Calculated properties

When gaseous AsCl2(NHMe)⁻ (doublet, anion of: dichloro(methylamino)arsine) is calculated with ωB97X-D3(BJ), the highest Hirshfeld spin population among the chlorine atoms is 0.05 and the Hirshfeld spin population on the methylamido ligand is 0.16.

We ran ωB97X-D3(BJ) on gaseous MoCl4(PMe3) (name: tetrachloro(trimethylphosphine)molybdenum) and found that its highest Hirshfeld spin population among the chlorine atoms is 0.14 and its net spin population on the trimethylphosphane ligand from Hirshfeld partitioning is 0.04.

We ran ωB97X-D3(BJ) on gaseous GaCl2(OSiH3)⁺ (doublet, cation of: dichloro(siloxo)gallium) and found that its highest Hirshfeld spin population among the chlorine atoms is 0.36 and its Hirshfeld spin population on the siloxo ligand is 0.62.

When gaseous AsCl2(NEt2)⁺ (doublet, cation of: dichloro(diethylamino)arsine) is calculated with ωB97X-D3(BJ) (remark: the ion is at best metastable), the highest Hirshfeld spin population among the chlorine atoms is 0.05 and the Hirshfeld spin on the diethylamide ligand is 0.93.

When gaseous AlCl3(NH3)⁺ (doublet, cation of: amminetrichloroaluminium) is calculated with ωB97X-D3(BJ), the highest Hirshfeld spin population among the chlorine atoms is 0.49 and the Hirshfeld spin population on the NH3 ligand is 0.00.

We ran ωB97X-D3(BJ) on gaseous TaCl4(StBu)⁺ (doublet, cation of: (tert-butanethiolato)tetrachlorotantalum) and found that its highest Hirshfeld spin population among the chlorine atoms is 0.06 and its Hirshfeld spin population on the tert-butanethiolato ligand is 0.88.

We ran ωB97X-D3(BJ) on gaseous NiCl2(PH3)⁺ (doublet, cation of: dichloro(phosphine)nickel) and found that its highest Hirshfeld spin population among the chlorine atoms is 0.11 and its Hirshfeld ρ_spin(PH₃) is -0.09.

When gaseous HfCl3(OiPr)⁻ (doublet, anion of: trichloro(isopropoxo)hafnium) is calculated with ωB97X-D3(BJ), the highest Hirshfeld spin population among the chlorine atoms is 0.04 and the OiPr spin population (Hirshfeld) is 0.04.

When gaseous TaCl4(SMe)⁻ (doublet, anion of: tetrachloro(methanethiolato)tantalum) is calculated with ωB97X-D3(BJ), the highest Hirshfeld spin population among the chlorine atoms is 0.07 and the Hirshfeld spin population on the methanethiolato ligand is 0.08.

When gaseous SiCl3(OtBu)⁺ (doublet, cation of: (tert-butoxy)trichlorosilane) is calculated with ωB97X-D3(BJ), the highest Hirshfeld spin population among the chlorine atoms is 0.01 and the OtBu Hirshfeld spin population is 0.96.

When gaseous TaCl4(OEt)⁺ (doublet, cation of: tetrachloro(ethoxo)tantalum) is calculated with ωB97X-D3(BJ), the highest Hirshfeld spin population among the chlorine atoms is 0.50 and the Hirshfeld ρ_spin(OEt) is 0.00.

When gaseous CH2(SiCl3)2⁺ (doublet, cation of: bis(trichlorosilyl)methane) is calculated with ωB97X-D3(BJ), the highest Hirshfeld spin population among the chlorine atoms is 0.48, the lowest Hirshfeld spin population on a single Si atom is 0.01, the highest Hirshfeld spin population among the silicon atoms is 0.02 and the Hirshfeld spin population on the CH₂ group is 0.00.

We ran ωB97X-D3(BJ) on gaseous MoCl4(NEtMe) (name: tetrachloro(ethylmethylamido)molybdenum) and found that its highest Hirshfeld spin population among the chlorine atoms is 0.07 and its NEtMe spin population (Hirshfeld) is -0.06.

We ran ωB97X-D3(BJ) on gaseous TaCl4(dmp)⁺ (doublet, cation of: tetrachloro(3-dimethylaminopropyl)tantalum) (remark: the ion is at best metastable) and found that its highest Hirshfeld spin population among the chlorine atoms is 0.04 and its Hirshfeld spin population on the 3-dimethylaminopropyl ligand is 0.75.

We ran ωB97X-D3(BJ) on gaseous InCl3(thf)⁺ (doublet, cation of: trichloro(tetrahydrofuran)indium) and found that its highest Hirshfeld spin population among the chlorine atoms is 0.50 and its Hirshfeld spin population on the tetrahydrofuran ligand is 0.00.

When gaseous IrCl3(OH)⁻ (triplet, anion of: trichloro(hydroxo)iridium) is calculated with ωB97X-D3(BJ), the highest Hirshfeld spin population among the chlorine atoms is 0.12 and the spin population (Hirshfeld) of the hydroxido ligand is 0.19.